Calculated properties

1. CuInCr<sub>4</sub>Te<sub>8</sub> (space group F-43m, #216): r²SCAN+rVV10 elastic constant C<sub>11</sub> 85.5 GPa, elastic constant C<sub>12</sub> 45.4 GPa, elastic constant C<sub>44</sub> 30.0 GPa
2. BaPd<sub>2</sub>As<sub>2</sub> (space group P4/nmm, #129): r2SCAN Re(ε) at 633 nm -5.1, ε<sub>2</sub> at 633 nm 7.4
3. CaCu<sub>2</sub>In<sub>9</sub> (space group I4<sub>1</sub>/amd, #141): r2SCAN electronic DOS at the Fermi energy 0.33 per eV per atom
4. VW (space group Imma, #74): r2SCAN imaginary part of the interband dielectric function at 0.5 eV 81, imaginary part of the interband dielectric function at 0.75 eV 51, imaginary part of the interband dielectric function at 1 eV 36, imaginary part of the interband dielectric function at 1.25 eV 30, imaginary part of the interband dielectric function at 1.5 eV 28, imaginary part of the interband dielectric function at 2 eV 24
5. La2SiAt2 (space group P-3m1): r²SCAN+rVV10 energy above hull (E<sub>hull</sub>) 7 meV/atom, crystal density 6.20 g/cm³, DFT+SOC formation energy -1.154 eV per atom
6. ZnIn2Te2S2 (space group P1): r²SCAN+rVV10 elastic constant C<sub>44</sub> 29.5 GPa, elastic constant C<sub>55</sub> 26.8 GPa, elastic constant C<sub>66</sub> 28.9 GPa, elastic constant C<sub>14</sub> -0.8 GPa, elastic constant C<sub>15</sub> -0.2 GPa, elastic constant C<sub>16</sub> 1.0 GPa
7. ScZrPd2Zn2 (space group P-3m1): r2SCAN scandium 3d density of states at the Fermi energy per eV per scandium atom 0.98, zirconium 4d density of states at the Fermi energy per eV per zirconium atom 1.21, palladium 4d density of states at the Fermi energy per eV per palladium atom 0.19, zinc 3d density of states at the Fermi energy per eV per zinc atom 0.008
8. SrPdGa<sub>4</sub> (space group Cmcm, #63): r2SCAN ρλ figure of merit along the worst transport axis 23.3 ×10⁻¹⁶ Ω m²
9. C26H16N8O2 (space group P-1): r²SCAN+rVV10 V/N 10.0 Å³ per atom
10. La<sub>3</sub>FeZn (space group C2/m, #12): r2SCAN elastic constant C<sub>46</sub> 3.1 GPa
11. Mg<sub>3</sub>Ga<sub>5</sub> (space group Cmcm, #63): r2SCAN elastic constant C<sub>11</sub> 83.5 GPa, elastic constant C<sub>12</sub> 44.6 GPa, elastic constant C<sub>13</sub> 27.6 GPa, elastic constant C<sub>22</sub> 116 GPa, elastic constant C<sub>23</sub> 46.6 GPa, elastic constant C<sub>33</sub> 82.9 GPa
12. K3CeBi2S6 (space group No. 12): r²SCAN+rVV10 VB1–VB2 splitting in the spin channel of the VBM 1.69 eV, absolute VBM↑–VBM↓ separation 1.71 eV
13. Sb<sub>2</sub>Si<sub>3</sub>O<sub>9</sub> (space group P6<sub>3</sub>/m, #176): r²SCAN+rVV10 shifted to the HSE06 gap direct optical absorption onset E<sub>onset</sub> at 1 μm⁻¹ 6.05 eV, computed optical absorption onset relative to E<sub>g</sub> 0.56 eV, direct optical absorption onset E<sub>onset</sub> at 10 μm⁻¹ 6.58 eV, α<sub>dir</sub>(589 nm) 0.00 per μm, photovoltaic efficiency limit of a 0.5 μm film from direct optical transitions 0.0 %
14. La2Ir3Si5 (space group Ibam): r2SCAN optical reflectivity R at 450 nm 43 %, optical reflectivity R at 550 nm 40 %, optical reflectivity R at 633 nm 42 %, optical reflectivity R at 650 nm 42 %
15. Hf<sub>3</sub>TiC<sub>4</sub> (space group Cmmm, #65): r2SCAN G 191 GPa, E 456 GPa, Poisson's coefficient ν 0.19, crystal density 11 g/cm³, bulk modulus (K) 246 GPa, elastic anisotropy index Aᵁ 0.00
16. Sc<sub>2</sub>RhGa<sub>2</sub> (space group P4/mbm, #127): r2SCAN lightness (L*) 76, a* (CIELAB colour) 0.00, CIELAB b* 2, C* 2
17. LaPd<sub>5</sub>Si<sub>2</sub> (space group Immm, #71): r2SCAN 3p-projected electron count per Si site in the occupied bands 2.7, Si 3p-band center vs. E<sub>F</sub> (occupied states) -4.08 eV
18. Sr<sub>5</sub>IrSnN<sub>2</sub> (space group P4/mmm, #123): r²SCAN+rVV10 magnetic moment 0.00 μ_B/atom
19. Na<sub>5</sub>I<sub>4</sub>Cl (space group I4/mmm, #139): r²SCAN+rVV10 Na–Cl nearest-neighbor distance 2.80 angstrom, Na–I nearest-neighbor distance 3.03 angstrom
20. Zr<sub>6</sub>AgC<sub>4</sub> (space group Cmcm, #63): r2SCAN optical reflectivity R at 450 nm 42 %, optical reflectivity R at 550 nm 41 %, optical reflectivity R at 633 nm 44 %, optical reflectivity R at 650 nm 44 %
21. Ca<sub>2</sub>NiRhO<sub>6</sub> (space group C2/m, #12): r²SCAN+U formation energy from the elements -1.90 eV per atom
22. MoN<sub>2</sub>F<sub>4</sub> (space group P-1, #2): r²SCAN+U+rVV10 first-order pressure coefficient of the electronic gap 16.1 meV/GPa, computed V(dE_g/dV) -0.18 eV, computed slope of the minimum direct gap vs. ln(V/V<sub>0</sub>) -0.15 eV, volume dependence of the magnetic moment, ∂ln m/∂ln V 0.03, bulk modulus (K) 11.4 GPa
23. Hf<sub>2</sub>AuAl<sub>3</sub> (space group R-3m, #166): r2SCAN ρλ figure of merit along the worst transport axis 17.6 ×10⁻¹⁶ Ω m², spin polarization of the current -12 %
24. Nb3Mo2Au (space group P4/mmm): r2SCAN computed band-gap energy 0.00 eV
25. Sc4SiN3 (space group P63/mmc): r2SCAN bare plasma frequency ω<sub>pl</sub> 3.36 eV, rms Fermi velocity ⟨v_F²⟩^(1/2) 6.30 ×10⁵ m/s, ρλ 28.5 ×10⁻¹⁶ Ω m², lowest Drude plasma frequency 1.57 eV, largest principal value of ω<sub>p</sub> 3.96 eV, ρ × λ (best axis) 20.8 ×10⁻¹⁶ Ω m²
26. Na<sub>3</sub>BaYb<sub>2</sub>BiSb<sub>2</sub> (space group Amm2, #38): r²SCAN+rVV10 Re(ε) at 633 nm 14, ε<sub>2</sub> at 633 nm 4.6
27. MgHfZn<sub>6</sub> (space group Amm2, #38): r2SCAN optical reflectivity R at 450 nm 61 %, optical reflectivity R at 550 nm 62 %, optical reflectivity R at 633 nm 61 %, optical reflectivity R at 650 nm 60 %
28. TlAu<sub>3</sub>O<sub>6</sub> (space group C2/m, #12): r²SCAN+rVV10 electron effective mass 1.40 mₑ
29. Y<sub>2</sub>Ru<sub>5</sub>SnB<sub>2</sub> (space group P4/mbm, #127): r2SCAN electronic DOS at the Fermi energy 0.76 per eV per atom
30. V<sub>4</sub>Ga<sub>3</sub> (space group I4/mmm, #139): r2SCAN V/N 14.5 Å³ per atom
31. YbOCl (space group R-3m, #166): r²SCAN+rVV10 Bader partial charge averaged over Yb sites 2.11 e, Bader partial charge averaged over O sites -1.38 e, Bader partial charge averaged over Cl sites -0.73 e
32. ZrCo<sub>3</sub>Si<sub>2</sub> (space group P6/mmm, #191): r2SCAN spectral position of the reflectivity minimum 700 nm, R at the reflectance dip 48 %